Simulation summary

| Crystal | Space group | System | Method | Remark | Result |
|---|---|---|---|---|---|
| Al3InAs4 | P-43m | at 1.5 GPa | MACE-MPA-0 (machine-learned potential) | - | volume per atom 24.3 Å3/atom |
| Si4Ge3C | P-43m | - | PBEsol | - | electronic DOS in a window of about ±0.4 eV centered on the Fermi energy 0.124 states/eV per atom; formation energy referenced to the F-43m phases of SiC and SiGe 258.3 meV atom⁻¹ |
| Re4S4Te3Se | R3m | - | PET-OMat-S (machine-learned potential) | without LO-TO splitting | highest phonon wavenumber at q = 0 (without LO–TO splitting) 438 cm^-1 |
| Sr3CaS2O2 | Cmmm | - | MACE-MPA-0+D3(BJ) (machine-learned potential) | - | modulus of rigidity (Hill average) 43.56 GPa; Hill-averaged Young's modulus 107.0 GPa; highest Gamma-point phonon wavenumber of the calculated cell 319.2 cm^-1; polycrystalline Poisson's ratio ν (Hill average) 0.228; polycrystalline longitudinal sound velocity 5.670 km/s; polycrystalline transverse sound velocity 3.365 km/s |